Si(100)(2×1) saturated with one NH₂/H pair per dimer (all NH₂ on one side of the row), reaction N-H* + MoO2Cl2 → N-MoO2Cl* + HCl, 1.18 nm² supercell, gas pressure 10 Pa by transition-state theory on rev-vdW-DF2//r2SCAN+rVV10 (remark: this method missed its lab check on sticking probabilities; the adsorbed by-product has given its proton to another atom) => log10 of the reverse rate constant in s⁻¹ at 250 °C 10.5
bare Cu(111), (benzene)(1,3-cyclohexadiene)ruthenium adsorbed on a full inhibitor layer of aniline (bound by aniline → C6H6N* + ½ H2; 5.4 per nm²), less one molecule per cell,, 1.48 nm² cell by transition-state theory on r2SCAN+rVV10 (remark: not checked against measurements; with estimated vibrations) => activation energy for molecular desorption from the Arrhenius equation at 250 °C 0.57 eV, log10(A_des / s⁻¹) for molecular desorption at 250 °C 17.9, 150 °C rate constant for desorption as the intact molecule, as log10(k/s⁻¹) 11.1, 250 °C rate constant for desorption as the intact molecule, as log10(k/s⁻¹) 12.4
amorphous Al₂O₃ with 7.2 OH per nm² plus the O-MoOF₃* groups left by O-H* + MoOF₄ → O-MoOF₃* + HF, reaction MoOF3* + H2 → MoHF3(OH)*, A = 1.11 nm² per cell by r2SCAN+rVV10 (remark: not checked against measurements; one patch of a glass that a learned potential made; the slab has a lower form) => reaction energy before product desorption, relative to the separated reactants 0.90 eV
amorphous Si2N2O with 1.7 NH2, 3.4 OH and 3.4 NH per nm², reaction O-[C3H9Si]* + Ru(EtCp)2 → O-Ru(EtCp)* + [C3H9Si]EtCp (Ru(EtCp)2 = bis(ethylcyclopentadienyl)ruthenium) at a full inhibitor layer of (dimethylamino)trimethylsilane (bound by SiMe3(NMe2) + H* → SiC3H9* + C2H7N; 2.5 per nm²), less one molecule per cell,, 1.18 nm² cell, gas at 10 Pa by transition-state theory on rev-vdW-DF2//r2SCAN+rVV10 (remark: not checked against measurements; a higher saddle may lie on the way; from a constrained structure, not a true saddle; its edge-sharing tetrahedra may be unusually reactive; one patch of a glass that a learned potential made; the slab has a lower form; with estimated vibrations) => log₁₀ of the net reaction rate per surface site (s⁻¹) at 150 °C, side reactions ignored -41.5, log₁₀ of the net reaction rate per surface site (s⁻¹) at 250 °C, side reactions ignored -33.9, log₁₀ of the net reaction rate per surface site (s⁻¹) at 350 °C, side reactions ignored -28.7